First-principles data

* Al3Rh2 (I4/mmm): r2SCAN meta-GGA lattice constant a 3.100 Å, lattice constant c 14.26 Å, density 6.948 g/cm³, mean distance to the nearest neighbour 2.559 Å, mean distance from Rh to its 8 nearest neighbours 2.595 Å
* IrKS2 (R3m), -1.5% [0001] uniaxial strain: HSE06 hybrid DFT lattice constant a 3.689 Å, lattice constant c 20.25 Å, density 6.170 g/cm³, mean distance to the nearest neighbour 2.567 Å, shortest distance from K to its first shell of neighbours 3.066 Å, longest distance from K to its first shell of neighbours 3.933 Å